DFT results

| Compound | Symmetry | System | Functional | Remark | Result | experiment |
|---|---|---|---|---|---|---|
| rhombohedral MgLuAlO4(11-20) slab | R3m, #160 | 6.7 Å thin film | HSE06 hybrid DFT | - | theoretical bandgap 4.87 eV | - |
| tetragonal GdSnO | P4/nmm, #129 | - | r2SCAN meta-GGA | doubtful | D(E) averaged from about 0.4 eV below to about 0.4 eV above EF 0.223 states/eV per atom | - |
| cubic MoFe2Al | Fm-3m, #225 | - | MVS | not the ground state; doubtful | D(E) averaged from about 0.4 eV below to about 0.4 eV above EF 0.938 states/eV per atom; electron spin polarization in an energy window around EF -35.09 %; maximum site-projected spin moment 2.253 μ_B | - |
| InSnBi | - | (100) thin film, thickness ≈ 9 Å, Tl substituted for the outermost In | rev-vdW-DF2 | - | E_vac − EF 4.12 eV | - |
| MgNiP | P63/mmc | B substituting for P, 1 in 8 | AM05 | doubtful | substitutional energy 2.04 eV | - |
| rhombohedral VSnO2(11-20) slab | R-3m, #166 | 7.6 Å thin film | HSE03 | - | maximum site-projected spin moment 2.090 μ_B | - |
| Ni4Co2AuIn3 | Pm | - | BLYP | - | theoretical bandgap 0.00 eV | - |
| trigonal Pt2NiTe6 | P-31m, #162 | - | HSEsol | - | theoretical bandgap 0.00 eV | - |
| MnTeMoO6 | - | neutral O vacancy defect (site 3 of 3) in a sheet, supercell of 36 atoms | HSE06 hybrid DFT | - | geometric thickness (center to center of the outermost atoms) 7.795 Å; mean outward relaxation of the nearest neighbours around the defect -0.024 Å; largest host-atom relaxation distance 0.277 Å | - |
| BaSrF2 | R-3m | (11-20) surface, 11.0 Å film | r2SCAN-L | doubtful: it includes the strain energy of another functional's geometry | surface energy γ 0.42 J/m^2 | - |
| triclinic ordered In0.375Ga0.625P0.25As0.75 | P1, #1 | Mg replacing In (site 3 of 3), 1 out of 6 | DFT-LDA | doubtful: it includes the strain energy of another functional's geometry | substitutional energy -0.02 eV | - |
| orthorhombic ordered Y4BiTe0.5S2.5 | Immm, #71 | - | SevenNet-0 (machine-learned potential) | - | vt (polycrystal) 2.019 km s⁻¹; θD^el 231.8 K | - |
| monoclinic Y7Ga3N2 | P2/m, #10 | Hg replacing Ga (12-fold site), 1 out of 6 | MS-B86bl | doubtful: it includes the strain energy of another functional's geometry | substitutional energy -0.13 eV | - |
| NbPd2 | I4/mmm | (100) surface, 10.0 Å film | DFT-LDA | doubtful: it includes the strain energy of another functional's geometry | surface energy γ 2.80 J/m^2 | - |
| cubic H8N2ClF | F-43m, #216 | - | MS2 | - | formation energy per atom -0.69 eV/atom | - |
| tetragonal Ag5Cu2(101) slab | I4/mmm, #139 | 11.3 Å thin film | r2SCAN meta-GGA | - | theoretical bandgap 0.00 eV | - |
| monoclinic ordered AgAlS0.5Se1.5(100) slab | C2, #5 | 10.8 Å thin film | HSE06 hybrid DFT | - | E_vac − E_CBM 4.24 eV | - |
| triclinic ordered Cu2GeSe2.5S0.5 | P1, #1 | - | HSE12s | - | average electron effective mass 0.13 mₑ | - |
| rhombohedral CaS2O6 | R3, #146 | freestanding sheet, 2L | DFT-LDA | doubtful | valence band maximum below the vacuum level 8.60 eV | - |
| LaInOSe2 | Aem2 | (110) surface, 10.6 Å film | r2SCAN meta-GGA | - | E_vac − E_CBM 3.69 eV | - |
| Al2C | P63/mmc | (10-10) surface, 13.5 Å film | r2SCAN meta-GGA | - | surface energy γ 1.27 J/m^2 | - |
| trigonal NiAuSnSb | P3m1, #156 | Cd replacing Sn, 1 out of 9 | HSE06 hybrid DFT | doubtful | substitutional energy 0.13 eV | - |
| paramontroseite VO2 | Pnma | (100) surface, 4.6 Å film | r2SCAN meta-GGA | - | E_vac − EF 5.80 eV | VO2 (P21/c): work function = 4.81 eV |
| cubic NiIn2 | Fm-3m, #225 | - | DFT (PBEsol) | - | atomic volume 19.2 Å³ per atom | - |
| AgCuF6 | R-3 | (10-10) surface, 6.1 Å film | HSE06 hybrid DFT | - | maximum site-projected spin moment 1.193 μ_B | - |
| rhombohedral Rb5AgAs2 | R-3m, #166 | Sn replacing As, 1 out of 8 | DFT (PBEsol) | - | net μ_spin per cell 1 μ_B; maximum site-projected spin moment 0.179 μ_B | - |
| rhombohedral FePt4 | R-3m, #166 | - | DFT (PBEsol) | - | atomic volume 14.5 Å³ per atom | - |
| rhombohedral CoNi2Al2 | R-3m, #166 | - | r2SCAN+rVV10 | doubtful: it includes the strain energy of another functional's geometry | formation energy per atom -0.20 eV/atom | - |
| hexagonal Y2AuCuSi2 | P-6m2, #187 | - | r2SCAN+SOC | doubtful: it includes the strain energy of another functional's geometry | formation energy per atom -0.84 eV/atom | - |
| tetragonal Ni4Cu3Al(100) slab | I4/mmm, #139 | 5.4 Å thin film | EAM (force field) | - | surface energy γ 1.59 J/m^2 | - |
| monoclinic WCu4 | Pm, #6 | neutral Cu on the W site (14-fold site), supercell of 30 atoms | vdW-DF-cx | - | D(E) averaged from about 0.4 eV below to about 0.4 eV above EF 0.538 states/eV per atom | - |
| cubic KAg3ZrSe4 | P-43m, #215 | - | HSE06 hybrid DFT | - | theoretical max. energy gap near EF 2.136 eV; theoretical gap between the highest occupied and lowest unoccupied levels 2.136 eV | - |